{"compound": "(001) Cr2Pt8V surface", "space_group": "Immm", "system": "thickness t = 17.3 Å", "method": "DFT (LDA)", "electronic density of states near the Fermi level (within about 0.2 eV) [states/eV per atom]": 0.870, "DOS spin polarization near EF [%]": 34.46, "maximum spin magnetic moment on a single atom [μB]": 3.246}
{"compound": "(10-11) FeMn3 surface", "space_group": "P63/mmc", "system": "thickness t = 11.5 Å", "method": "DFT (LDA)", "electronic density of states near the Fermi level (within about 0.2 eV) [states/eV per atom]": 1.355}
{"compound": "IrNiSi4", "space_group": "R-3m", "system": "(11-20) surface, 5.9 Å film", "method": "DFT-PBEsol", "electronic density of states near the Fermi level (within about 0.2 eV) [states/eV per atom]": 0.506}
{"compound": "(100) AlSc2Si2 surface", "space_group": "P4/mbm", "system": "thickness t = 13.1 Å", "method": "DFT (LDA)", "electronic density of states near the Fermi level (within about 0.2 eV) [states/eV per atom]": 0.483}
{"compound": "Sc3Zr", "system": "thin (0001)-oriented layer, ~8 Å thick, outermost Sc replaced by Hf", "method": "HSE12s", "electronic density of states near the Fermi level (within about 0.2 eV) [states/eV per atom]": 1.667}
{"compound": "(010) Co2S2Sc7 surface", "space_group": "Imm2", "system": "thickness t = 6.8 Å", "method": "DFT-r2SCAN", "electronic density of states near the Fermi level (within about 0.2 eV) [states/eV per atom]": 1.145}
{"compound": "TiFe2Rh", "space_group": "F-43m", "system": "(110) surface, 6.2 Å film", "method": "DFT-r2SCAN", "remark": "doubtful", "electronic density of states near the Fermi level (within about 0.2 eV) [states/eV per atom]": 0.611, "DOS spin polarization near EF [%]": -58.17, "maximum spin magnetic moment on a single atom [μB]": 3.123}
{"compound": "(110) InMg3Pd2 surface", "space_group": "P4/mmm", "system": "thickness t = 4.4 Å", "method": "vdW-DF3-opt1", "electronic density of states near the Fermi level (within about 0.2 eV) [states/eV per atom]": 0.598}
{"compound": "γ-FeLiO2", "experimental value": "ordered moment = 4.5 μB (tetragonal, for Fe, 77 K)", "method": "r²SCAN+rVV10", "electronic density of states near the Fermi level (within about 0.2 eV) [states/eV per atom]": 0.086, "DOS spin polarization near EF [%]": -3.84, "maximum spin magnetic moment on a single atom [μB]": 4.141}
{"compound": "Ag3ZnIn3", "space_group": "P63/mmc", "system": "(0001) surface, 4.5 Å film", "method": "HISS", "remark": "doubtful", "electronic density of states near the Fermi level (within about 0.2 eV) [states/eV per atom]": 0.451}
{"compound": "AlFe2Zn", "space_group": "I-4m2", "method": "mBEEF", "electronic density of states near the Fermi level (within about 0.2 eV) [states/eV per atom]": 0.562, "Fermi velocity averaged over the Fermi surface [10⁵ m/s]": 3.980, "DOS spin polarization near EF [%]": -50.68, "maximum spin magnetic moment on a single atom [μB]": 2.582}
{"compound": "BaGa2Ir", "space_group": "R-3m", "method": "DFT (LDA)", "electronic density of states near the Fermi level (within about 0.2 eV) [states/eV per atom]": 0.707, "Fermi velocity averaged over the Fermi surface [10⁵ m/s]": 5.200}
{"compound": "(100) O4Sc4Se4Ti surface", "space_group": "C2/m", "system": "thickness t = 6.6 Å", "method": "HSE12s", "electronic density of states near the Fermi level (within about 0.2 eV) [states/eV per atom]": 0.284}
{"compound": "(110) Nb2O3 surface", "space_group": "C2/c", "system": "thickness t = 8.8 Å", "method": "DFT-PBEsol", "electronic density of states near the Fermi level (within about 0.2 eV) [states/eV per atom]": 0.383}
{"compound": "CaLa2P", "space_group": "R-3m", "system": "(11-20) surface, 4.0 Å film", "method": "HISS+SOC", "electronic density of states near the Fermi level (within about 0.2 eV) [states/eV per atom]": 0.971}
{"compound": "NTiZr", "space_group": "Pmmn", "method": "rMS-RPBEl", "electronic density of states near the Fermi level (within about 0.2 eV) [states/eV per atom]": 0.719}
{"compound": "LaHf2Ir2", "space_group": "I4/mmm", "system": "(100) surface, 6.7 Å film", "method": "vdW-DF", "electronic density of states near the Fermi level (within about 0.2 eV) [states/eV per atom]": 1.124}
{"compound": "(100) PdV4 surface", "space_group": "Fmmm", "system": "thickness t = 9.2 Å", "method": "DFT-r2SCAN", "electronic density of states near the Fermi level (within about 0.2 eV) [states/eV per atom]": 1.207}
{"compound": "Ta4FeCo", "space_group": "I422", "system": "(100) surface, 6.0 Å film", "method": "DFT-r2SCAN", "electronic density of states near the Fermi level (within about 0.2 eV) [states/eV per atom]": 1.080}
{"compound": "NiPt2Zn", "space_group": "I4/mmm", "method": "DFT-PBEsol", "electronic density of states near the Fermi level (within about 0.2 eV) [states/eV per atom]": 1.036, "Fermi velocity averaged over the Fermi surface [10⁵ m/s]": 2.646, "DOS spin polarization near EF [%]": -58.65, "arithmetic mean of the Voigt and Reuss shear moduli [GPa]": 80.18, "Hill-averaged Young's modulus [GPa]": 215.0, "elastic constant C11 [GPa]": 310.3}
{"compound": "Ca5ZnIn4", "space_group": "P4/mmm", "system": "(110) surface, 8.0 Å film", "method": "DFT-HSE06", "remark": "doubtful: the cells may differ in a second way, such as a distortion that only some of them made, so their differences needn't come from the stated change", "electronic density of states near the Fermi level (within about 0.2 eV) [states/eV per atom]": 0.550}
{"compound": "(10-11) IrPd2Sn4 surface", "space_group": "R-3m", "system": "thickness t = 10.8 Å", "method": "HSE12", "electronic density of states near the Fermi level (within about 0.2 eV) [states/eV per atom]": 0.379}
{"compound": "(100) Ga3LaRh surface", "space_group": "I4mm", "system": "thickness t = 8.6 Å", "method": "DFT (LDA)", "electronic density of states near the Fermi level (within about 0.2 eV) [states/eV per atom]": 0.616}
{"compound": "(100) GaNiPt4 surface", "space_group": "Cmmm", "system": "thickness t = 7.8 Å", "method": "BLYP", "electronic density of states near the Fermi level (within about 0.2 eV) [states/eV per atom]": 0.943, "DOS spin polarization near EF [%]": -24.05, "maximum spin magnetic moment on a single atom [μB]": 0.634}